## amorphous SiO2 with 4.1 OH groups/nm², C atom (in C6H16NSi; bonded to 3 H and Si; one of 2 alike) of the adsorbed product of the step O-H* + SiMe3(NEt2) → O-SiMe2(NEt2)* + CH4, coverage 0.69 × 10¹⁴ cm⁻²
r2SCAN ΔSCF on r2SCAN+rVV10 geometries results
remark: its lab check passed, but had no case like this; one small patch, and a learned potential made the glass; the surface is metastable, as it has a lower form; the product may have lower forms
BE(C 1s) relative to E_vac of the surface prior to adsorption (single-line experimental calibration): 289.76 eV